First-principles data

[GGA-PBE] ZnTlAlO4 in R3m: lattice constant a = 3.359 Å, lattice constant c = 26.22 Å, density = 7.016 g/cm³, mean distance to the nearest neighbour = 1.979 Å
[GGA-PBEsol] GeSi5 in C2/m: volume = 20.5 Å³ per atom